Computed values

Li2AgCl [Cmcm] by DFT-PBEsol (remark: without LO-TO splitting) → highest optical phonon frequency at Γ 361 cm-1